Computed values

r2SCAN with HSE06 band edges predicts that Mg on Cu's site in AgCuCdSiS4 (I-4) has a (+/0) defect level above the top of the valence band of 2.08 eV and a (+/0) defect level below the bottom of the conduction band of 0.03 eV.